First-principles data

When a sheet of ZrPt3Se8 is calculated with PBE (remark: doubtful: it includes the strain energy of another functional's geometry), the ΔE_mix vs. isostructural 2D PtSe2 and 2D ZrSe2 is 64.42 meV per atom.

When ordered AlAs0.5P0.5 in #8 is calculated with PBEsol, the lattice constant a is 6.826 Å, the length of lattice vector b is 3.941 Å, the lattice parameter c is 6.829 Å, the density ρ is 3.065 g/cm³, the nearest-neighbor distance averaged over all atoms is 2.393 Å and the P–neighbour distance averaged over the 4 closest atoms is 2.390 Å.